DFT results

Within r2SCAN+rVV10, La₂Rh₃Bi (space group R3̄m) is found to have a mean atomic volume of 20.8 A^3/atom.

Within HSE06, Tl₈Sm₇InSe₁₆ (space group R3̄m) (remark: 4f levels left out) is found to have a computed E_gap of 0.48 eV.

a crystal of GeO₂ with aluminum doping of 10^15.6 per cm³, thermally annealed at 650 °C following 1100 °C growth at anion share 1 under hydrogen at 10^0 bar was studied in HSE (33% exact exchange) with charged-cell correction (remark: hydrogen from H2 or its compound with the anion, whichever gives it the lower chemical potential), where its acceptor energy level equals 0.692 eV.

H at an interstitial site (Hᵢ) in SnO(SO₄) (space group C2/c) was studied in r2SCAN, against HSE06's band edges, where its donor level of interstitial hydrogen below the conduction-band minimum equals 1.24 eV and its depth of the defect's deepest level from the nearer band edge equals 1.24 eV.

Within r2SCAN+rVV10, Y₃PbC (space group Pm3̄m) is found to have a theoretical density of 6.89 g/cm³, an E_coh per atom of 5.51 eV atom⁻¹ and a density of states at the Fermi level of 0.44 per eV per atom.

Within r2SCAN, MgCuGe (space group P4/nmm) is found to have a mean atomic volume of 16.3 A^3/atom.

In experiments on PbI2 (P-3m1), the band gap is 2.3 eV. In experiments on PbI2 (hexagonal (brucite type), P-3m1), the density is 6.16 g/cm³. Within HSE06+D3, 12R-PbI₂ is found to have a computed Eg (direct) of 2.82 eV, a theoretical density of 6.32 g/cm³ and a decomposition energy ΔEd (compound minus competing phases) of -671 meV per atom.

LiBaNiGe (space group P2₁/m) was studied in PBE, where its formation energy equals -0.38 eV atom⁻¹.

Ge in Si(001) at −1% strain under As at Δμ = −0.3 eV was studied in our DFT code (LDA), where its surface free energy equals 0.704 J m⁻², its potential at the clearing threshold equals -0.947 eV and its distance in Δμ to the closest phase boundary equals 0.65 eV.

TlSc₂InS₄ (space group R3̄m) was studied in r2SCAN+rVV10, where its theoretical density equals 4.90 g/cm³, its decomposition energy ΔEd (compound minus competing phases) equals 42 meV per atom and its E_coh per atom equals 4.76 eV atom⁻¹.

LaNi2As2 (space group P4/nmm) was studied in r2SCAN, where its theoretical density equals 7.92 g/cm³, its E_coh per atom equals 4.72 eV atom⁻¹ and its density of states at the Fermi level equals 0.38 per eV per atom.

SmPd₂Pb(110) (space group Fm3̄m) was studied in learned potential, on a structure that it relaxed and DFT didn't, where its E_ads(C) (MLIP relaxation and energy) equals 2.97 eV, its CH₃ adsorption energy from relaxation with a machine-learned potential equals 0.56 eV and its ΔE_C* − ΔE_CH₃* (ML potential, structure optimized with the same potential) equals 2.42 eV.

ErSF (space group P4/nmm) was studied in r2SCAN (remark: 4f moments left out), where its magnetization M equals 0.00 μB/atom.

Cs₃BaH₅ (space group P3̄m1) was studied in LDA, where its mean atomic volume equals 24.2 A^3/atom.

LT-ZrMo₂O₈ was studied in r2SCAN, where its ε_elec from r2SCAN equals 3.46.

Within our DFT code (r2SCAN, Freysoldt), the S point defect in the Al₄₇In₁N₄₈ host is found to have a (+1/−1) charge transition level (CTL) depth of -0.0171 eV, an effective U of 0.146 eV and an energy for optical ionization of 1.15 eV.

AgCu₃Cl₄ (space group P4̄3m) was studied in r2SCAN+rVV10, where its magnetization M equals 0.00 μB/atom.

The (110) surface of Zr5Te4 (space group I4/m) was studied in RPBE, where its E_ads(H) from RPBE equals -0.41 eV.

Within r2SCAN+U, LaMn2O6 (space group P-31m) is found to have a formation energy of -2.30 eV atom⁻¹.

Within r2SCAN, Tl₂Ti₂O₇ (space group Fd3̄m) is found to have a mean atomic volume of 11.8 A^3/atom.

Within B3LYP-D3(BJ) saddle energies with OrbMol vibrations in Eyring rates, HF with O=C(O)C(F)(F)C(F)(F)F at 235 °C and 20000 Pa (remark: the pressure is the additive's, beside 1,000 Pa of HF) is found to have an additive's share of the nitride etching rate of 0.99, a log10 of the nitride etching rate in nm min⁻¹ of -0.97 and a base-10 logarithm of the selectivity for nitride of 5.04.

Within r2SCAN+rVV10, Ca₄Bi₂Te (space group I4̄2d) is found to have a theoretical density of 5.38 g/cm³, a decomposition energy ΔEd (compound minus competing phases) of -16 meV per atom and an E_coh per atom of 3.67 eV atom⁻¹.

Within PBEsol, NbC on twelve Al–N bilayers on −1%-strained GaN with In in plane 5 of the channel (remark: planes in order from the GaN) is found to have a carrier density per unit area of 19.9 10¹²/cm², an average potential barrier height of 2.02 eV, a lowest buckling distance among the nitride planes of 0.58 Å, a 2DEG depth of 9.82 Å and an energy difference between subbands of 0.899 eV.

Within r2SCAN, Mg2In (space group P-62m) is found to have a magnetization M of 0.00 μB/atom.

YSb₂O₄Cl (space group P4/mmm) was studied in r2SCAN+rVV10, where its mean atomic volume equals 15.4 A^3/atom.

GaP, doped with 10^16.72 cm⁻³ Zn, grown at 850 °C with anion share 0.48 was studied in VASP (PBEsol with hybrid band edges) (remark: in holes, at the solubility limit), where its log₁₀(doping limit/cm⁻³) equals 19.13.

Within r2SCAN, Na₂HfS₃ (space group C2/m) is found to have a mean atomic volume of 20.7 A^3/atom.

Within HSE (33% exact exchange) defect energies with mass action, 10^15 cm⁻³ S-doped CuI from growth at 350 °C and anion share 0.6 is found to have a log10 hole carrier concentration (cm-3) of 19.44, a log10 of the compensating charge concentration in cm⁻³ of 14.41, a solid solubility as log10(atoms/cm³) of 19.17 and a supersaturation (μ − μ_sat) of -0.521 eV.

LiGeBO₄ (space group I4̄) was studied in r2SCAN+rVV10, where its theoretical density equals 3.71 g/cm³, its decomposition energy ΔEd (compound minus competing phases) equals 5 meV per atom and its E_coh per atom equals 5.64 eV atom⁻¹.

Within r2SCAN, IrInSn(111) (space group F4̄3m) is found to have an adsorption energy of CH₃ calculated with this run's functional of 0.72 eV.

Within r2SCAN, Sr₂MgH₆ (space group P3̄m1) is found to have a mean atomic volume of 12.1 A^3/atom.

In experiments on CeS (Fm-3m), the formation enthalpy is -459.4 kJ/mol, or -2.381 eV/atom (298 K). CeS (space group Fm-3m) was studied in r2SCAN, where its formation energy equals -2.35 eV atom⁻¹.